Computed values

| compound | space group | case | functional | result |
|---|---|---|---|---|
| WMo | - | (010) film, about 9 Å thick ({110} on the underlying cubic axes), with Ta for the outermost Mo | PBEsol | average nearest-neighbor distance 2.675 Å; thickness t measured between outermost atomic centres 6.712 Å |
| Ta₂O₅ (tantalum pentoxide) | #65 | (010) face, 6.6 Å film | PBE | average nearest-neighbor distance 1.939 Å; film thickness measured between the outermost atomic centers 4.552 Å; minimum atomic pair distance r_min 1.893 Å |